First-principles data

TiFeAs [Pnma, orthorhombic]; DFT (r2SCAN); average Ti Bader charge 1.32 e; average Fe Bader charge 0.11 e; average As Bader charge -1.43 e
TiPd₆Sn [P4/mmm, tetragonal]; DFT (r2SCAN); color coordinate L* 85; a* value -3; colour coordinate b* 4; chroma in the CIE L*a*b* colour space 5